| formula | symmetry | case | theory | remark | result |
|---|---|---|---|---|---|
| amorphous indium gallium zinc oxide with an atomic ratio of In:Ga:Zn = 2:2:1 | - | O atom (bonded to 1 In and 2 Ga; 3.50 Å from the defect) at interstitial H (charge -1; as H on metal; nearest metals Ga at 1.7 Å, Zn at 1.7 Å, In at 3.0 Å, Ga at 3.0 Å and In at 3.2 Å) | HSE06 on r2SCAN geometries | such values missed their lab check; a learned potential made the glass; usually not the lowest form at this charge; includes a lasting rearrangement of the glass; the sign means little, as η is near 1 | ¹⁷O QCC (C_Q) 4.32 MHz |
| SiFI adsorbed on the Si-terminated (112) surface of tetragonal WSi2 | - | - | optB88-vdW//rev-vdW-DF2 | the same calculation in rev-vdW-DF2 missed its lab check | formation energy referenced to gas-phase HF, SiH4, HI and H2 -2.75 eV |
| BH3 adsorbed on bare C54-TiSi2(001) | - | coverage 0.64 per nm², intact | r2SCAN+rVV10 | the thin slab distorts; the surface is metastable, as it has a lower form; a bond of the surface opens | closest bonding distance of adsorbate B to surface Ti 2.75 Å; closest bonding distance of adsorbate H to surface Ti 2.08 Å; closest bonding distance of adsorbate B to surface Si 2.01 Å; largest B-H bond length change upon adsorption 0.070 Å |
| gaseous [Mo(NEtMe)4]2 | - | - | PBE0-D3(BJ) | - | central-atom-to-ligand Mo-N distance 1.934 Å; q_IAO of the central Mo 1.10 e; net Bader charge on the Mo center 1.89 e; interatomic distance between the two central atoms 6.967 Å |
| amorphous InGaZnO4 quenched at 3 K/ps | - | In atom (bonded to 6 O at 2.10 to 2.31 Å), sample 8, generated by quenching, no defect introduced | LAK on r2SCAN geometries | such values missed their lab check, which had only other elements; a learned potential made the glass | QCC C_Q for In-115 -266 MHz |
| O_i defect in amorphous In-Ga oxide, cation ratio In:Ga = 1:2 | - | site of a peroxide dumbbell at defect charge 0, one O lying 1.95 Å from Ga and 2.36 Å from In, its partner 1.91 Å from Ga and 2.17 Å from In | HSE06 (relaxed in HSE06) | a learned potential made the glass; not checked against measurements, and a related check on crystals missed; one site in one model; includes a lasting rearrangement of the glass | (0/1−) level's depth below the conduction band minimum 1.23 eV; (1−/2−) level's depth below the conduction band minimum 1.52 eV; (0/2−) level relative to the valence band maximum 1.47 eV; (0/1−) level relative to the valence band maximum 1.61 eV; (1−/2−) level relative to the valence band maximum 1.33 eV |
| amorphous InZnO_x (In/Zn = 5/1) | - | O atom (bonded to 2 In and 2 Zn; 3.03 Å from the defect) at an O vacancy (charge +2; the missing O was bonded to 4 In; nearest metals In at 2.3 Å, In at 2.5 Å, In at 2.6 Å, In at 2.7 Å and Zn at 3.2 Å) | DFT (r2SCAN) | such values missed their lab check; a learned potential made the glass; the sign means little, as η is near 1 | ¹⁷O QCC (C_Q) 2.13 MHz; electric field gradient asymmetry parameter 0.97 |
| anatase (TiO2)_8 containing 2 substitutional Ce at Ti positions | - | one quasirandom arrangement, vanishing stress tensor, sp. gr. P-1, ideal anatase crystal axes labeled so that a ≤ b | DFT (LDA) | not checked against measurements; the anatase cell is partly reconstructed | cell length a 3.695 Å; unit cell parameter b 3.805 Å; lattice constant c 10.508 Å; V/Z 36.29 Å³; max(abs(α − 90°), abs(β − 90°), abs(γ − 90°)) 10.3 ° |
| Ag at the Σ5 (310)[001] symmetric tilt grain boundary in fcc Cu | - | substituting for Cu, 1.24 solute atoms per nm² | DFT (r2SCAN) | - | minimum Ag-Cu distance 2.66 Å; Bader charge of the Ag solute -0.03 e; Δδn (normal expansion, relative to clean GB) 0.03 Å |
| CO adsorbed on the hydroxylated monoclinic HfO2 (001) surface (7.6 bridging OH/nm²) | - | molecular adsorption, coverage 0.95 nm⁻² | ωB97M-V//r2SCAN+rVV10 | not checked against measurements | adsorption energy, negative when adsorption is favourable -0.37 eV |
| bixbyite In2O3 | Ia-3 | Y on In's site, C2-symmetric In site, neutral | PBEsol (partly with r2SCAN force constants) + T-matrix and Boltzmann transport | the same calculation in r2SCAN missed its lab check | kL (300 K, defect conc. 1e17 cm⁻³) 12.8 W m-1 K-1; lattice thermal conductivity at 300 K for a defect concentration of 1 × 10¹⁸ cm⁻³ 12.8 W m-1 K-1; κph (T = 300 K, n_def = 1 × 10¹⁹ cm⁻³) 12.8 W m-1 K-1; phononic thermal conductivity at 300 K with 1 × 10²⁰ defects per cubic centimeter 12.6 W m-1 K-1; κ_lat(300 K) at a defect concentration of 1×10²¹ cm⁻³ 11.5 W m-1 K-1 |
| La-substituted wurtzite GaN (33.3% cation-site substitution) | - | (0001) layer biaxially strained by +3%, one Ga32La16N48 quasirandom cell, no configurational averaging | DFT (r2SCAN) | not checked against measurements | ε⊥^S (static, E ⊥ c) 21.80; εzz (static, z ∥ c) at constant strain 21.54 |
| fragmentation of gas-phase In(CF3)2⁺ to CF3⁺ and neutral In(CF3) | - | - | ωB97M-V//ωB97X-D3(BJ) | not checked against measurements | dissociation energy D_0 2.19 eV |
| 4H-SiC | P6_3mc, #186 | vacancy–P defect pair (v_Si–P_Si), minimum-energy geometry along the jump path | DFT (r2SCAN) | a rival form or path lies close; not checked against measurements | trace of the relaxation volume tensor for q = -2, EF at the VBM 1.2 Å³; relaxation volume for q = -2, EF at the CBM 0.5 Å³ |
| pristine TiN(100) | - | H2 adsorbed on a full inhibitor layer of ethanol (bound by EtOH → C2H5O* + ½ H2; 6.7 per nm²), A = 1.78 nm² per cell | r2SCAN+rVV10 | this method missed its lab check on layers' densities and losses | molecular adsorption energy (negative if bound) -0.04 eV |
| amorphous In-Ga oxide (In:Ga = 1:5) | - | O atom (bonded to 4 Ga; 2.69 Å from the defect) at interstitial H (charge +1; as a hydroxyl; nearest metals In at 2.4 Å, Ga at 2.5 Å, In at 2.6 Å, Ga at 3.0 Å and Ga at 3.4 Å) | DFT (r2SCAN) | such values missed their lab check; a learned potential made the glass | ¹⁷O QCC (C_Q) -3.30 MHz; electric field gradient asymmetry parameter 0.43 |
| β-Si3N4 | P6_3/m, #176 | As interstitial migration, path: the lowest for long-range travel along one line, charge -1 | hybrid DFT (HSE06) | not checked against measurements | lowest principal component of the activation elastic dipole tensor, transition state minus the orientation average of the ground state (positive if the crystal expands) -12.4 eV; intermediate principal component of the activation elastic dipole, saddle point minus orientation-averaged ground state (positive if it expands the crystal) 0.9 eV; ΔP_max, largest principal elastic dipole of the transition state after subtracting the orientation-averaged ground-state dipole (positive for dilatation of the crystal) 3.9 eV |
| cubic AlSb | F-43m, #216 | glide on (111) with slip vector 1/2[1-10], shuffle-type slip, 10×10²⁰ e⁻/cm³ of free carriers | PBEsol on r2SCAN geometries | not checked against measurements | unstable stacking fault energy γ_usf with relaxation only normal to the slip plane 576 mJ/m² |
| step in which adsorbed AlH3Cl and adsorbed RuCl3 react to give adsorbed RuHCl3 and adsorbed AlH2Cl on Al-terminated RuAl(100) | - | - | harmonic transition-state theory on optB88-vdW//rev-vdW-DF2 | the same calculation in rev-vdW-DF2 missed its lab check on barriers; the barrier may be far too high, as the path may not begin at the reactant's lowest pose; no saddle was found on the path | log10 kb (s⁻¹ per site, unit coverages) at 300 °C 5.7 |
| amorphous SiO2 surface with an OH density of 4.1 nm⁻² | - | reaction O-H* + Ta(NMe2)5 → O-Ta(NMe2)4* + HNMe2 (Ta(NMe2)5 = pentakis(dimethylamido)tantalum) at a full inhibitor layer of (dimethylamino)trimethylsilane (bound by SiMe3(NMe2) + H* → SiC3H9* + C2H7N; 2.8 per nm²), less one molecule per cell,, A = 1.45 nm² per cell | r2SCAN+rVV10 | not checked against measurements; one patch of a glass that a learned potential made; the slab has a lower form | transition-state level, with the zero of energy at the separated reactants -0.12 eV; energy barrier with respect to the adsorbed state 0.57 eV; shift of the transition-state energy by the inhibitor, inhibited less uninhibited surface, each at its best site 1.10 eV; energy change of reaction from isolated reactants to adsorbed products -0.84 eV; ΔE_rxn (separated reactants → separated products) -0.47 eV |
| the reaction MoO2(HBr)(NH2)Br* → MoO2(NH2)Br* + HBr* on Mo/N-terminated β-Mo2N(001) | - | - | RPBE//rev-vdW-DF2 | the barrier may be far too high, as the path may not begin at the reactant's lowest pose; no saddle, as the path falls straight to the products | Ea along the proposed path (from the adsorbed reactant) 2.96 eV |
| CCCC(C)O(ads) → CCCCC(ads) + O(ads) on Al-terminated θ-phase CuAl2(001) | - | - | optB88-vdW//rev-vdW-DF2 | the same calculation in rev-vdW-DF2 missed its lab check; the surface itself rearranges | activation energy from the adsorbed reactant 0.60 eV |
| gas-phase reaction NiO → Ni + O | - | - | CCSD(T)//PBE0-D3(BJ) | not checked against measurements; a large T1 diagnostic; the program warned about an electronic state; a ground state's spin is unsure | ΔrH(298 K) 362.0 kJ mol⁻¹ |
| the gas-phase abstraction Ni(EtCp)2 + OH → Ni(cyclo[C(CHCH3)CHCHCHCH])(EtCp) + H2O | - | - | ωB97M-V//ωB97X-D3(BJ) | this method missed its lab check on transition metals' reaction enthalpies | ΔrH(298 K) -141.6 kJ mol⁻¹; Gibbs free energy change for the reaction at 100 °C and 1 bar -140.7 kJ mol⁻¹; Gibbs free energy change for the reaction at 200 °C and 1 bar -140.7 kJ mol⁻¹; Gibbs free energy change for the reaction at 300 °C and 1 bar -140.6 kJ mol⁻¹; Gibbs free energy change for the reaction at 400 °C and 1 bar -140.5 kJ mol⁻¹ |
| LuPd2Ge | Pnma | r2SCAN structure, axes c < b < a | r2SCAN + spin-orbit coupling + Boltzmann transport with a constant mean free path | not checked against measurements | three-axis average of the transverse orbital MR at a field-mean free path product of 100 T nm 4.0 %; three-axis average of the transverse orbital MR at a field-mean free path product of 1000 T nm 82 %; ordinary (orbital) longitudinal magnetoresistance averaged over three axes at a field–mean-free-path product of 100 T nm 1.2 %; ordinary (orbital) longitudinal magnetoresistance averaged over three axes at a field–mean-free-path product of 1000 T nm 17 % |
| cristobalite-like GeSe2 | I-42d | As on Ge's site | hybrid DFT (HSE06) | a charge may not be stable; this method missed its lab check on levels | 300 K emission peak width (FWHM) for capture of a VBM hole by the -1 charge state 0.37 eV |
| polar o-ZrO2 with 6.25% of the cations replaced by Sb and 1.56% of the O sites left vacant as compensation | - | zero pressure, single Zr30Sb2O63 SQS realization, uniform (no nucleation or domain walls) switching via Pbcm with through-plane O displacement past the cations | DFT (r2SCAN) | the same calculation in r2SCAN+rVV10 missed its lab check; real films switch at far lower fields | intrinsic switching field from the maximum slope of the energy path, forward 13.9 MV/cm; theoretical intrinsic coercivity from the steepest slope of the polarization-reversal path, backward 14.6 MV/cm |
| SiO2 on Si(001) | - | Si atom (bonded to 3 O at 1.62 to 1.64 Å and 1 Si at 2.48 Å; 1.2 Å from the defect's centre; 2.9 Å into the amorphous SiO2 from the interface) at an O vacancy (charge 0; 3.9 Å into the amorphous SiO2 from the interface) in a stack | r2SCAN ΔSCF on HSE06 geometries | atoms' shifts narrowly missed their lab check; one small model of the interface; the frozen core made Si's shifts 12% too large in test molecules; includes this model's interface dipole | Si 2p core-level binding-energy shift ΔEB from the average peak position inside the pristine silicon 3.39 eV |
| gas-phase negative ion formation via e⁻ + MoO2(OH)2 → MoO(OH)2⁻ + O | - | - | PBE0-D3(BJ)//ωB97X-D3(BJ) | not checked against measurements | reaction threshold energy from thermochemistry at 0 K 5.22 eV |
| the product complex of the gas-phase ligand exchange Si(OCH3)4 + Al(CH3)3 → Si(CH3)(OCH3)3 + Al(CH3O)(CH3)2 | - | singlet | ωB97M-V//ωB97X-D3(BJ) | not checked against measurements | enthalpy change from the free reactants at 298 K -122.7 kJ mol⁻¹ |
| the reaction MoCl4* + B* → MoCl3* + BCl* on Mo(321) | - | - | harmonic transition-state theory on optB88-vdW//rev-vdW-DF2 | the same calculation in rev-vdW-DF2 missed its lab check on barriers; a lower path, on which other bonds change too, may exist; a reactant or product has no intact minimum | base-10 logarithm of the per-site forward rate constant in s⁻¹ at 200 °C and unit coverages 0.9; base-10 logarithm of the per-site forward rate constant in s⁻¹ at 300 °C and unit coverages 2.9; base-10 logarithm of the per-site forward rate constant in s⁻¹ at 400 °C and unit coverages 4.3 |
| clean cobalt (0001) surface | - | reaction Hf(NMe2)4 → C8H23HfN4* + H* (by C-H scission; Hf(NMe2)4 = tetrakis(dimethylamido)hafnium) at a full inhibitor layer of acetylacetone (enol) (bound by Hacac → C5H7O2* + ½ H2; 2.7 per nm²), less one molecule per cell,, 1.47 nm² supercell, gas pressure 10 Pa | transition-state theory on optB88-vdW//r2SCAN+rVV10 | not checked against measurements; with estimated vibrations | Arrhenius activation energy at 250 °C, relative to the adsorbed state 0.24 eV; base-10 logarithm of the unimolecular rate constant from the adsorbed state in s⁻¹ at 250 °C 10.8; decadic logarithm of the reverse reaction rate constant, k in s⁻¹, at 250 °C 7.5; log10 of the reaction probability at 250 °C -5.7 |